First-principles data

When a (100) slab of Ti$_{2}$Pd$_{2}$In (about 11 Å thick (on the ordered crystal's own axes), with Ag for the outermost Pd) is calculated with GGA-PBEsol (remark: doubtful: the cells may be in different spin or electronic states, so their differences needn't come from the stated change), the density of states within about 0.2 eV of the Fermi level is 1.020 states/eV per atom.
When a neutral calcium-on-indium antisite in CaCu$_{4}$In [F$\bar{4}$3m] (24-atom cell) is calculated with r²SCAN, the density of states within about 0.4 eV of the Fermi level is 0.358 states/eV per atom.
We ran MVS on rhombohedral CeGaO3 [#167] and found that its largest spin moment on one atom is 1.099 μB.
We ran GGA-PBEsol on the (11$\bar{2}$0) face of MnNiF$_{6}$ [R$\bar{3}$] (12.4 Å film) and found that its largest spin moment on one atom is 2.657 μB.
We ran r2SCAN+SOC on the (11$\bar{2}$0) face of La$_{5}$NS$_{4}$ [R$\bar{3}$m] (7.9 Å film) and found that its work function is 2.0 eV.
We ran GGA-PBEsol on a neutral Pt interstitial in Pt3In4 [R-3m] (28-atom cell, In-rich) and found that its formation energy is 0.9 eV.
When BaAgSbSe$_{3}$ [P2$_{1}$/m] is calculated with GGA-PBEsol (remark: doubtful), the static dielectric constant is 46.
We ran GGA-PBEsol on a neutral nickel vacancy defect (site 2 of 3) in Y$_{2}$Ni$_{4}$ZnAs$_{3}$ [P$\bar{4}$m2] (30-atom cell) and found that its density of states within about 0.4 eV of the Fermi level is 0.527 states/eV per atom.
When Pd substituting for Rh in Y4Rh [I-42d] (1 in 6) is calculated with WC (remark: doubtful: it includes the strain energy of another functional's geometry), the substitution energy is 0.3 eV.
When a neutral selenium vacancy defect in stannite MgCu$_{2}$SnSe$_{4}$ (32-atom cell, from the pure elements) is calculated with PBEsol+D3 (remark: doubtful: it includes the strain energy of another functional's geometry), the formation energy is 1.9 eV.
We ran r²SCAN on a neutral Ni vacancy in W3Ni2N [P4132] (24-atom cell, from the pure elements) and found that its formation energy is 2.7 eV.
We ran rMS-RPBEl on a neutral tellurium vacancy defect (site 1 of 3) in a sheet of WMoSeTe$_{3}$ (36-atom cell, from the pure elements) (remark: doubtful: it includes the strain energy of another functional's geometry) and found that its formation energy is 2.6 eV.